First-principles data

YRh2GaGe (I4mm, no. 107) | r2SCAN meta-GGA | electron occupation of the 4p subshell per gallium atom 2.3 | occupied Ga 4p band center relative to the Fermi level -3.17 eV | electron occupation of the 4s subshell per germanium atom 1.3 | occupied Ge 4s band center relative to the Fermi level -9.59 eV | electron occupation of the 4p subshell per germanium atom 2.8 | occupied Ge 4p band center relative to the Fermi level -3.72 eV
C10H8CuN2O6V2 (P-1, no. 2) | r2SCAN+rVV10 | net magnetic moment μ 0.03 μB per atom
BaAgMnCl6 (P-31c, no. 163) | r2SCAN+U+rVV10 | electron occupation of the 3p subshell per chlorine atom 5.6 | occupied Cl 3p band center relative to the Fermi level -2.42 eV
LiBaLaTeO6 (F-43m) | r2SCAN meta-GGA | electron band mass 32.00 mₑ